PBEsol+D3(BJ) predicts that NaLiH2 [P4/mmm] has a volume of 10.4 Å³ per atom. PBEsol predicts that ordered Hf0.5Ti0.5N(11-20) surface [P-6m2] (7.6 Å slab) has a density of states within about 0.2 eV of the Fermi level of 0.612 states/eV per atom.